Simulation summary

With r2SCAN, we obtain for an H atom (of a hydroxyl; nearest O at 0.965 and 2.81 Å; its O has Zn at 1.90 Å (which has 4 O), In at 2.42 Å (5 O)) at interstitial H (charge -1; as a hydroxyl; nearest metals Zn at 2.5 Å, In at 2.9 Å, Ga at 3.3 Å, Ga at 3.4 Å and Zn at 3.6 Å) in low-density amorphous InGaZnO₄ (4.75 g/cm³) (remark: such values missed their lab check, which had only other elements; a learned potential made the glass; it may ionize in a larger cell; metals trap two of the electrons, and in HSE06 such forms are almost never as stable as charge +1) a NQCC C_Q for ²H of 0.309 MHz and an asymmetry parameter η of the electric field gradient tensor of 0.04.